Relaxed structures from a DFT study of Ga on Al's site at the Al core of the 90° Shockley partial in AlSb (F-43m)

They can include metastable forms and reference structures, such as a clean host or a free molecule. Learned potentials proposed many of the starting structures, and made any amorphous part.

The defect in the dipole's cell (Al287GaSb288), relaxed in r2SCAN:
576
Lattice="21.3824 -21.4636 0.0156 23.9224 21.4636 -0.0279 0 0 17.4789" pbc="T T T"
Sb 22.247 -18.338 0.013
Al 24.747 -17.435 0.015
Sb 24.636 -14.758 0.01
Sb 17.071 -14.742 0.012
Al 19.602 -13.848 0.014
Sb 11.959 -11.171 0.023
Sb 19.564 -11.167 0.01
Al 22.092 -10.279 0.008
Sb 22.127 -7.6 0.009
Sb 29.622 -7.619 0.001
Al 32.133 -6.757 0.023
Al 9.375 -6.664 0.018
Al 17.095 -6.688 0.001
Al 24.651 -6.702 0.005
Sb 32.193 -4.079 0.023
Sb 9.281 -3.986 0.017
Sb 24.781 -4.021 0.004
Al 4.175 -3.118 0.014
Al 19.792 -3.125 0.001
Al 27.308 -3.115 -0.004
Sb 20.169 -0.464 -0.003
Al 1.23 0.454 0.026
Sb 23.03 3.126 -0.001
Sb 38.587 3.09 0.014
Sb 15.639 3.263 -0.006
Al 25.566 4.039 -0.001
Al 41.112 4.042 -0.008
Al 18.13 4.081 0.004
Sb 18.204 6.736 0.008
Sb 25.689 6.715 0.002
Sb 33.328 6.654 0.036
Al 20.705 7.615 0.001
Al 28.225 7.603 0.008
Al 35.872 7.583 0.003
Sb 13.215 10.249 -0.013
Sb 20.728 10.282 0.007
Sb 28.267 10.284 0.003
Al 15.718 11.116 0.029
Al 23.23 11.187 -0.003
Al 30.8 11.18 0.016
Sb 23.189 13.863 -0.006
Sb 30.773 13.865 -0.002
Al 18.183 14.67 -0.008
Al 25.7 14.761 -0.009
Sb 25.583 17.437 -0.019
Al 20.546 18.314 -0.018
Sb 3.781 -0.452 0.094
Al 8.666 0.423 0.063
Al 33.304 3.951 0.091
Sb 15.692 13.776 0.075
Al 34.713 -3.28 0.216
Al 15.102 0.675 0.321
Sb 35.247 -0.669 0.736
Al 12.738 0.662 1.406
Sb 37.892 -0.665 1.934
Sb 13.316 -3.883 2.014
Al 13.262 -6.588 2.115
Sb 31.343 -0.502 2.13
Al 26.473 0.466 2.108
Sb 11.943 3.171 2.058
Al 7.07 4.074 2.14
Al 9.477 7.63 2.121
Sb 18.487 -18.32 2.194
Al 21.002 -17.419 2.198
Sb 20.874 -14.746 2.194
Sb 28.367 -14.727 2.17
Al 15.756 -13.884 2.197
Al 23.388 -13.856 2.192
Sb 15.75 -11.181 2.19
Sb 23.345 -11.18 2.189
Sb 30.829 -11.181 2.168
Al 33.348 -10.363 2.183
Al 18.292 -10.277 2.197
Al 25.854 -10.279 2.19
Al 10.696 -10.227 2.212
Sb 33.337 -7.714 2.188
Sb 18.332 -7.588 2.202
Sb 25.882 -7.606 2.188
Sb 10.71 -7.515 2.2
Al 20.877 -6.702 2.195
Al 28.394 -6.724 2.182
Sb 5.497 -3.993 2.205
Sb 21.011 -4.021 2.2
Sb 28.493 -4.046 2.181
Al 38.259 -3.308 2.191
Al 31.003 -3.179 2.202
Al 15.965 -3.063 2.158
Al 23.555 -3.113 2.185
Al 8.026 -3.038 2.243
Sb 23.913 -0.446 2.167
Al 19.048 0.444 2.218
Al 42.792 0.477 2.153
Sb 4.608 3.116 2.182
Sb 19.299 3.118 2.19
Sb 26.838 3.13 2.172
Al 37.183 3.899 2.196
Al 21.808 4.027 2.189
Al 29.416 4.002 2.181
Al 14.387 4.149 2.151
Sb 37.135 6.618 2.18
Sb 21.929 6.702 2.187
Sb 29.507 6.691 2.185
Sb 14.453 6.791 2.186
Al 16.966 7.605 2.194
Al 24.441 7.615 2.187
Al 32.062 7.568 2.231
Sb 16.975 10.262 2.21
Sb 24.484 10.294 2.185
Sb 32.093 10.275 2.201
Al 19.471 11.158 2.191
Al 27.005 11.196 2.186
Sb 19.43 13.827 2.191
Sb 26.98 13.877 2.18
Al 21.921 14.74 2.18
Al 29.506 14.788 2.185
Sb 21.8 17.414 2.168
Al 24.289 18.33 2.164
Sb 23.929 21.001 2.172
Al 35.831 -6.862 2.301
Sb 16.554 -0.446 2.256
Al 5.105 0.46 2.252
Sb 34.536 3.038 2.325
Sb 35.794 -4.21 2.428
Sb 7.707 -0.367 2.414
Al 33.79 0.458 2.66
Sb 12.775 -0.403 3.937
Al 38.904 0.457 4.237
Sb 14.506 -7.514 4.337
Al 12.165 -2.998 4.262
Sb 27.592 -0.455 4.332
Sb 41.489 -0.461 4.276
Al 30.096 0.463 4.259
Sb 15.555 3.111 4.314
Al 41.107 4.032 4.344
Al 10.74 4.117 4.268
Sb 10.723 6.774 4.294
Al 20.547 18.334 4.346
Sb 22.256 -18.333 4.382
Al 24.757 -17.433 4.384
Sb 17.068 -14.753 4.376
Sb 24.631 -14.762 4.377
Al 19.6 -13.858 4.377
Al 27.131 -13.867 4.371
Sb 11.961 -11.181 4.388
Sb 19.567 -11.178 4.375
Sb 27.078 -11.201 4.371
Al 22.094 -10.287 4.374
Al 29.581 -10.33 4.358
Al 14.488 -10.225 4.364
Sb 29.574 -7.675 4.367
Sb 22.131 -7.609 4.372
Al 32.094 -6.896 4.374
Al 17.071 -6.655 4.384
Al 24.651 -6.704 4.37
Al 9.454 -6.539 4.39
Sb 32.089 -4.26 4.364
Sb 39.483 -4.104 4.405
Sb 17.167 -3.967 4.392
Sb 24.778 -4.028 4.366
Sb 9.484 -3.808 4.394
Al 4.148 -3.131 4.379
Al 19.759 -3.105 4.381
Al 27.299 -3.128 4.362
Sb 3.778 -0.46 4.375
Al 15.276 0.425 4.413
Al 1.253 0.463 4.355
Al 22.713 0.457 4.39
Sb 23.046 3.125 4.369
Sb 30.666 3.095 4.393
Sb 38.563 3.116 4.362
Sb 8.245 3.256 4.358
Al 18.057 4.006 4.366
Al 25.582 4.036 4.36
Sb 33.324 6.643 4.443
Sb 18.171 6.681 4.376
Sb 25.705 6.717 4.365
Al 13.216 7.641 4.367
Al 20.676 7.582 4.37
Al 28.241 7.617 4.366
Al 35.873 7.57 4.374
Sb 13.208 10.289 4.374
Sb 20.713 10.254 4.371
Sb 28.293 10.308 4.366
Al 15.728 11.105 4.403
Al 23.215 11.171 4.37
Al 30.829 11.227 4.376
Sb 15.712 13.755 4.446
Sb 23.178 13.847 4.365
Sb 30.84 13.933 4.363
Al 18.185 14.69 4.386
Al 25.687 14.748 4.361
Sb 25.564 17.423 4.35
Sb 20.156 -0.445 4.454
Al 33.29 3.937 4.51
Al 34.51 -3.306 4.606
Al 8.825 0.666 4.697
Sb 34.008 -0.684 5.144
Al 11.186 0.654 5.781
Sb 31.351 -0.672 6.311
Sb 11.914 3.167 6.435
Sb 30.832 -11.184 6.542
Sb 15.771 -11.149 6.545
Al 13.259 -6.594 6.545
Sb 13.314 -3.887 6.537
Al 30.956 -3.303 6.537
Sb 37.899 -0.511 6.473
Al 26.458 0.482 6.54
Al 42.776 0.462 6.466
Al 14.408 4.036 6.511
Al 21.795 4.013 6.549
Sb 14.438 6.705 6.532
Al 9.483 7.619 6.496
Al 24.438 7.6 6.55
Sb 26.968 13.857 6.544
Al 21.922 14.746 6.547
Al 29.491 14.761 6.542
Sb 21.804 17.425 6.534
Al 24.295 18.339 6.535
Sb 23.954 21.016 6.51
Sb 18.463 -18.332 6.56
Al 20.985 -17.432 6.565
Sb 20.862 -14.756 6.566
Sb 28.365 -14.719 6.572
Al 23.379 -13.867 6.564
Al 15.799 -13.837 6.561
Sb 23.333 -11.191 6.562
Al 18.31 -10.267 6.558
Al 25.843 -10.294 6.554
Al 33.34 -10.333 6.575
Al 10.697 -10.233 6.572
Sb 33.333 -7.682 6.585
Sb 18.349 -7.587 6.552
Sb 25.862 -7.624 6.558
Sb 10.709 -7.521 6.57
Al 35.839 -6.852 6.64
Al 28.374 -6.762 6.555
Al 20.89 -6.703 6.556
Sb 28.443 -4.097 6.555
Sb 5.467 -4.028 6.556
Sb 21.024 -4.027 6.551
Al 38.22 -3.193 6.567
Al 7.981 -3.063 6.558
Al 23.567 -3.118 6.553
Al 15.927 -3.034 6.601
Sb 23.937 -0.455 6.564
Al 4.891 0.45 6.603
Al 18.833 0.451 6.622
Sb 4.602 3.126 6.558
Sb 19.273 3.109 6.555
Sb 26.821 3.144 6.555
Al 29.382 4.034 6.552
Al 37.279 4.021 6.582
Al 7.072 4.084 6.571
Sb 21.921 6.692 6.554
Sb 29.494 6.715 6.56
Sb 37.193 6.705 6.557
Al 16.943 7.576 6.562
Al 32.044 7.599 6.598
Sb 16.966 10.239 6.585
Sb 24.48 10.279 6.552
Sb 32.086 10.297 6.568
Al 19.468 11.133 6.557
Al 27.001 11.178 6.55
Sb 19.44 13.799 6.555
Sb 35.806 -4.199 6.718
Sb 7.379 -0.443 6.654
Sb 34.741 3.089 6.701
Sb 16.223 -0.364 6.771
Al 35.471 0.502 7.023
Sb 11.152 -0.431 8.294
Al 11.796 -3.028 8.624
Al 39.151 0.448 8.605
Al 30.357 0.458 8.614
Al 10.752 4.101 8.633
Sb 24.636 -14.758 8.749
Al 27.124 -13.82 8.744
Sb 19.563 -11.167 8.75
Sb 27.091 -11.156 8.742
Al 14.499 -10.258 8.736
Al 22.092 -10.279 8.747
Al 29.604 -10.288 8.727
Sb 14.54 -7.565 8.707
Sb 22.126 -7.599 8.748
Sb 29.622 -7.619 8.74
Al 17.095 -6.689 8.741
Al 24.651 -6.702 8.745
Sb 39.476 -4.131 8.724
Sb 17.226 -4.013 8.736
Sb 24.781 -4.021 8.744
Al 19.793 -3.125 8.741
Al 27.308 -3.115 8.735
Sb 20.169 -0.465 8.737
Sb 27.765 -0.454 8.661
Sb 41.654 -0.468 8.686
Al 22.694 0.46 8.724
Sb 8.307 3.12 8.723
Sb 23.03 3.125 8.738
Sb 30.698 3.115 8.711
Sb 15.638 3.262 8.733
Al 25.566 4.039 8.738
Al 41.112 4.042 8.731
Al 18.13 4.08 8.743
Sb 18.204 6.735 8.748
Sb 25.689 6.714 8.741
Sb 10.715 6.754 8.678
Al 13.222 7.598 8.716
Al 20.704 7.615 8.741
Al 28.225 7.603 8.747
Al 35.872 7.583 8.742
Sb 13.215 10.25 8.726
Sb 20.728 10.282 8.746
Sb 28.266 10.284 8.742
Al 23.23 11.187 8.737
Sb 23.189 13.863 8.733
Sb 30.772 13.864 8.737
Al 18.183 14.67 8.731
Al 25.699 14.761 8.73
Sb 25.582 17.437 8.72
Al 20.546 18.314 8.722
Sb 22.247 -18.338 8.752
Al 24.747 -17.435 8.755
Sb 17.071 -14.742 8.751
Al 19.602 -13.848 8.753
Sb 11.959 -11.171 8.762
Al 32.133 -6.757 8.762
Al 9.372 -6.665 8.757
Sb 32.193 -4.079 8.762
Sb 9.278 -3.987 8.758
Al 4.174 -3.119 8.753
Sb 3.781 -0.453 8.833
Al 8.662 0.431 8.802
Al 1.23 0.454 8.765
Sb 38.587 3.09 8.753
Al 33.304 3.951 8.83
Sb 33.328 6.654 8.776
Al 15.718 11.116 8.769
Al 30.799 11.179 8.756
Sb 15.692 13.776 8.814
Al 34.713 -3.281 8.955
Al 15.099 0.673 9.057
Sb 35.247 -0.669 9.475
Al 12.734 0.661 10.139
Sb 37.892 -0.665 10.673
Sb 13.324 -3.889 10.759
Al 26.473 0.466 10.847
Sb 11.942 3.169 10.797
Sb 18.487 -18.32 10.934
Al 21.002 -17.419 10.938
Sb 20.873 -14.746 10.934
Sb 28.367 -14.727 10.91
Al 15.756 -13.884 10.937
Al 23.388 -13.856 10.932
Sb 15.75 -11.181 10.929
Sb 23.345 -11.18 10.928
Sb 30.829 -11.183 10.908
Al 33.348 -10.363 10.923
Al 18.292 -10.277 10.937
Al 25.854 -10.279 10.93
Sb 33.337 -7.715 10.928
Sb 18.332 -7.587 10.943
Sb 25.881 -7.606 10.927
Sb 10.709 -7.516 10.939
Al 20.876 -6.702 10.935
Al 28.394 -6.724 10.922
Al 13.263 -6.594 10.857
Sb 5.493 -3.994 10.946
Sb 21.01 -4.021 10.941
Sb 28.493 -4.046 10.92
Al 38.259 -3.308 10.931
Al 31.003 -3.179 10.942
Al 15.97 -3.066 10.9
Al 23.555 -3.113 10.925
Sb 31.343 -0.502 10.869
Sb 23.913 -0.446 10.907
Al 42.792 0.477 10.893
Sb 4.608 3.116 10.922
Sb 19.299 3.118 10.929
Sb 26.838 3.13 10.911
Al 37.183 3.899 10.935
Al 21.807 4.027 10.928
Al 29.416 4.002 10.921
Al 7.069 4.075 10.881
Al 14.387 4.148 10.89
Sb 37.135 6.618 10.919
Sb 21.928 6.702 10.927
Sb 29.507 6.691 10.925
Sb 14.453 6.79 10.925
Al 9.477 7.628 10.861
Al 16.965 7.605 10.933
Al 24.44 7.615 10.927
Sb 16.975 10.261 10.949
Sb 24.484 10.293 10.925
Sb 32.093 10.275 10.94
Al 19.471 11.158 10.931
Al 27.005 11.195 10.925
Sb 19.43 13.827 10.931
Sb 26.98 13.877 10.919
Al 21.921 14.74 10.92
Al 29.505 14.788 10.925
Sb 21.8 17.414 10.908
Al 24.289 18.329 10.904
Sb 23.929 21.001 10.911
Al 10.696 -10.228 10.951
Al 35.831 -6.862 11.041
Al 8.02 -3.04 10.981
Sb 16.552 -0.447 10.995
Al 19.046 0.444 10.957
Al 5.104 0.46 10.991
Al 32.062 7.568 10.97
Sb 34.536 3.038 11.065
Sb 35.794 -4.21 11.167
Sb 7.705 -0.368 11.151
Al 33.79 0.457 11.399
Sb 12.776 -0.405 12.671
Al 12.163 -2.999 13.003
Sb 41.489 -0.461 13.016
Al 30.096 0.463 12.998
Al 38.904 0.457 12.976
Al 10.741 4.112 13.008
Sb 10.723 6.769 13.034
Sb 22.256 -18.333 13.121
Al 24.757 -17.433 13.124
Sb 17.068 -14.753 13.116
Sb 24.631 -14.762 13.117
Al 19.6 -13.858 13.117
Al 27.131 -13.868 13.111
Sb 11.961 -11.182 13.128
Sb 19.567 -11.179 13.115
Sb 27.078 -11.201 13.11
Al 22.093 -10.287 13.113
Al 29.581 -10.33 13.097
Al 14.488 -10.225 13.105
Sb 29.574 -7.675 13.107
Sb 22.131 -7.609 13.112
Sb 14.506 -7.515 13.08
Al 32.094 -6.896 13.113
Al 17.071 -6.655 13.125
Al 24.651 -6.704 13.11
Al 9.454 -6.54 13.129
Sb 32.089 -4.26 13.103
Sb 39.483 -4.104 13.145
Sb 17.165 -3.966 13.137
Sb 24.777 -4.028 13.105
Sb 9.483 -3.808 13.131
Al 4.147 -3.131 13.12
Al 19.758 -3.105 13.122
Al 27.298 -3.128 13.101
Sb 3.777 -0.46 13.115
Sb 27.592 -0.455 13.071
Al 1.252 0.462 13.095
Al 22.712 0.456 13.129
Sb 15.554 3.111 13.053
Sb 23.045 3.125 13.109
Sb 30.666 3.095 13.133
Sb 38.563 3.116 13.101
Sb 8.244 3.254 13.098
Al 18.056 4.006 13.105
Al 25.581 4.035 13.099
Al 41.107 4.032 13.083
Sb 18.17 6.68 13.116
Sb 25.705 6.717 13.104
Al 13.216 7.639 13.106
Al 20.676 7.581 13.11
Al 28.241 7.617 13.105
Al 35.873 7.569 13.113
Sb 13.208 10.288 13.113
Sb 20.712 10.254 13.11
Sb 28.293 10.308 13.105
Al 15.728 11.105 13.142
Al 23.215 11.17 13.11
Al 30.829 11.227 13.115
Sb 23.178 13.847 13.104
Sb 30.84 13.933 13.103
Al 18.184 14.69 13.125
Al 25.686 14.748 13.101
Sb 25.563 17.423 13.091
Al 20.547 18.334 13.085
Sb 20.155 -0.445 13.193
Al 15.276 0.425 13.152
Al 33.29 3.937 13.25
Sb 33.323 6.643 13.182
Sb 15.712 13.754 13.186
Al 34.51 -3.306 13.345
Al 8.825 0.663 13.435
Sb 34.008 -0.684 13.883
Al 11.186 0.644 14.517
Sb 31.351 -0.672 15.05
Sb 37.899 -0.511 15.212
Al 42.776 0.462 15.205
Sb 11.913 3.159 15.177
Al 9.484 7.618 15.235
Sb 23.954 21.016 15.249
Sb 18.463 -18.332 15.299
Al 20.985 -17.432 15.305
Sb 20.862 -14.756 15.306
Sb 28.365 -14.721 15.312
Al 23.379 -13.867 15.304
Al 15.799 -13.837 15.301
Sb 23.333 -11.191 15.302
Sb 30.832 -11.185 15.281
Sb 15.771 -11.149 15.285
Al 18.31 -10.267 15.298
Al 25.843 -10.294 15.293
Al 33.34 -10.334 15.314
Al 10.697 -10.233 15.312
Sb 33.332 -7.682 15.324
Sb 18.349 -7.587 15.292
Sb 25.862 -7.624 15.297
Sb 10.708 -7.522 15.309
Al 28.374 -6.762 15.294
Al 20.89 -6.703 15.296
Al 13.256 -6.593 15.287
Sb 28.443 -4.097 15.294
Sb 5.469 -4.028 15.296
Sb 21.024 -4.027 15.291
Sb 13.306 -3.886 15.28
Al 30.956 -3.303 15.276
Al 38.22 -3.193 15.306
Al 7.984 -3.061 15.296
Al 23.567 -3.118 15.293
Al 15.921 -3.032 15.346
Sb 23.937 -0.455 15.303
Al 4.891 0.45 15.342
Al 26.458 0.482 15.279
Sb 4.602 3.126 15.298
Sb 19.273 3.109 15.295
Sb 26.821 3.144 15.294
Al 14.406 4.034 15.251
Al 21.795 4.013 15.288
Al 29.381 4.034 15.292
Al 37.279 4.021 15.321
Al 7.074 4.081 15.311
Sb 14.437 6.703 15.272
Sb 21.921 6.693 15.293
Sb 29.494 6.715 15.299
Sb 37.193 6.705 15.297
Al 16.942 7.575 15.301
Al 24.438 7.6 15.289
Al 32.044 7.599 15.338
Sb 16.966 10.238 15.324
Sb 24.48 10.279 15.291
Sb 32.086 10.297 15.308
Al 19.467 11.133 15.296
Al 27.001 11.178 15.29
Sb 19.44 13.799 15.295
Sb 26.969 13.857 15.284
Al 21.921 14.746 15.287
Al 29.492 14.761 15.282
Sb 21.804 17.425 15.273
Al 24.295 18.339 15.275
Al 35.838 -6.853 15.38
Sb 7.379 -0.444 15.394
Al 18.832 0.451 15.362
Sb 34.741 3.089 15.44
Sb 35.806 -4.2 15.458
Sb 16.222 -0.362 15.512
Al 35.471 0.502 15.763
Sb 11.164 -0.431 17.036
Al 39.151 0.448 17.344
Sb 14.54 -7.565 17.447
Ga 11.788 -3.028 17.36
Sb 27.765 -0.454 17.401
Sb 41.654 -0.468 17.425
Al 30.357 0.458 17.354
Al 10.751 4.1 17.372
Sb 10.715 6.753 17.417
Al 27.125 -13.821 17.482
Sb 27.091 -11.156 17.481
Al 14.499 -10.258 17.475
Al 29.604 -10.287 17.466
Sb 39.476 -4.131 17.464
Sb 17.226 -4.012 17.475
Al 22.694 0.46 17.463
Sb 8.309 3.115 17.463
Sb 30.698 3.115 17.45
Al 13.221 7.597 17.455
